DFT results

PBE gives BaCuNiAs2(100) in I-4m2 (4.2 Å thick film) an E_surf of 0.59 J/m^2.

In the lab, SiO2 (quartz, P3121) shows a mean surface energy of 0.78 J/m² (powder). MACE-MPA-0 (machine-learned potential) gives the (0001) surface plane of low quartz (SiO2) (9.1 Å thick film) an E_surf of 2.20 J/m^2.

r2SCAN predicts that Mg3SSeTe(11-20) in P3m1 (4.3 Å thick film) (remark: doubtful: it includes the strain energy of another functional's geometry) has an E_surf of 0.38 J/m^2.

r2SCAN gives LaCuSbO(100) in P4/nmm (8.2 Å thick film) (remark: doubtful: it includes the strain energy of another functional's geometry) an E_surf of 0.75 J/m^2.

PET-OMAD-S (machine-learned potential) predicts that the (110) surface of Ba2CaMoO6 in Fm-3m (5.9 Å film) has an E_surf of 0.90 J/m^2.

PBEsol predicts that Ag4Al(10-11) in R-3m (7.5 Å thick film) has an E_surf of 1.05 J/m^2.

EAM (force field) predicts that Fe3CoPtNi(11-20) in P3m1 (4.0 Å thick film) has an E_surf of 2.17 J/m^2.

PBEsol predicts that the (10-10) surface of Pd2As in P-62m (17.3 Å film) has an E_surf of 1.00 J/m^2.

CHGNet 0.3.0 (machine-learned potential) gives NbReSi(10-10) in P-62m (11.8 Å thick film) an E_surf of 1.30 J/m^2.

PBEsol predicts that the (001) surface of Al2Ge2O7 in C2/c (9.1 Å film) has an E_surf of 1.16 J/m^2.

PBEsol predicts that Ta2NbC3(010) in Immm (6.7 Å thick film) has an E_surf of 1.79 J/m^2.

PET-OMat-S (machine-learned potential) predicts that Zr2RuFeSe2(11-20) in R3m (4.2 Å thick film) has an E_surf of 1.11 J/m^2.

PET-OMAD-S (machine-learned potential) predicts that ordered Hf0.5Ti1.5N(010) in Amm2 (10.4 Å thick film) has an E_surf of 2.06 J/m^2.

r2SCAN gives wolframite-type InTaO4(001) (7.8 Å thick film) an E_surf of 1.58 J/m^2.

r2SCAN gives the (010) surface of Zr2SiGe in P21/m (7.7 Å film) (remark: doubtful: it includes the strain energy of another functional's geometry) an E_surf of 1.71 J/m^2.

PBE predicts that IrNiSi2(100) in Pmn2_1 (5.2 Å thick film) has an E_surf of 1.91 J/m^2.

LDA predicts that B2 PdCu(110) in Pm-3m (12.8 Å thick film) (remark: doubtful: it includes the strain energy of another functional's geometry) has an E_surf of 1.90 J/m^2.

r2SCAN+rVV10 gives ordered Mg0.5Cd0.5Te(11-20) in R3m (13.9 Å thick film) (remark: doubtful: it includes the strain energy of another functional's geometry) an E_surf of 0.41 J/m^2.

MACE-MPA-0 (machine-learned potential) gives ZrPtSi2(100) in Pmn2_1 (4.1 Å thick film) an E_surf of 1.25 J/m^2.

PBEsol gives ordered Mg0.5Cd0.5Se(11-20) in R3m (4.3 Å thick film) an E_surf of 0.36 J/m^2.

PBEsol predicts that VWN2(100) in Imm2 (9.8 Å thick film) has an E_surf of 2.93 J/m^2.

vdW-DF-cx gives Ti3CN2(10-10) in P-3m1 (10.5 Å thick film) (remark: doubtful: it includes the strain energy of another functional's geometry) an E_surf of 3.48 J/m^2.

PET-MAD-S 1.6 (machine-learned potential) predicts that the (010) surface of HfPtSi2 in Pmc21 (6.8 Å film) has an E_surf of 2.92 J/m^2.

RPBE gives the (010) surface of marcasite FeTe2 in Pnnm (6.3 Å film) (remark: doubtful: it includes the strain energy of another functional's geometry) an E_surf of 0.63 J/m^2.

PET-OMat-S (machine-learned potential) predicts that ordered In0.5Ga0.5As(11-20) in P3m1 (6.2 Å thick film) has an E_surf of 0.43 J/m^2.

MACE-MPA-0 (machine-learned potential) gives the (100) surface of SrPbCuO3 in Imm2 (3.5 Å film) an E_surf of 0.35 J/m^2.

r2SCAN gives TiGe2(010) in Immm (7.0 Å thick film) (remark: doubtful: it includes the strain energy of another functional's geometry) an E_surf of 1.46 J/m^2.

PET-MAD-S 1.6 (machine-learned potential) predicts that Na2PS3(110) in C2/m (5.6 Å thick film) has an E_surf of 0.21 J/m^2.

PBEsol gives TaP(110) in I4_1md (7.0 Å thick film) an E_surf of 2.63 J/m^2.

PET-OMat-S (machine-learned potential) gives NaCl-type LuBi(001) (18.4 Å thick film) an E_surf of 0.44 J/m^2.

PBE predicts that NbCu(10-10) in P6_3/mmc (3.4 Å thick film) (remark: doubtful: it includes the strain energy of another functional's geometry) has an E_surf of 2.28 J/m^2.

In experiments on MgO (Fm-3m), the mean surface energy is 1.04 J/m² (total surface energy, extrapolated to 0 K, heat of solution). PBE predicts that B3 MgO(110) (9.6 Å thick film) (remark: doubtful: it includes the strain energy of another functional's geometry) has an E_surf of 1.37 J/m^2.